Computed values

hexagonal ordered AgGa₀.₅Al₁.₅ in P6₃/mmc / r2SCAN meta-GGA / Ag 4d orbital occupancy per atom: 9.8 / band center ε_4d − EF of occupied Ag states: -5.80 eV / Ga 4s orbital occupancy per atom: 1.1 / band center ε_4s − EF of occupied Ga states: -5.66 eV / Ga 4p orbital occupancy per atom: 2.0 / band center ε_4p − EF of occupied Ga states: -4.48 eV
hexagonal YNb₄S₈ in P6₃/mmc / HSE06 hybrid DFT / max abs(m) in Nb atomic spheres: 0.15 μB